Simulation summary

Zn18NiW17N36 (P3m1), (01-11) surface, no spin; DFT (r2SCAN) (remark: may be polar); specific surface energy: 2.08 J/m^2